Crystal, Symmetry, Case, Theory, Density of states within about 0.4 eV of the Fermi level [states/eV per atom]
intermetallic Ag2Cu2Al3, No. 160, "Co_Cu center (next to 6 Al and 6 Cu), sublattice concentration 1/8", DFT-PBEsol, 0.351